DFT results

Formula	Method	Remark	Result
Sr5Si3 on InGaP2(001)	r2SCAN with HSE06 band edges	this method failed its lab check	n-SBH 0.87 eV; p-SBH 0.86 eV
Pt (001)/rock salt-structured MgO (110) interface	r2SCAN+rVV10 with HSE06 band edges	-	n-SBH 3.65 eV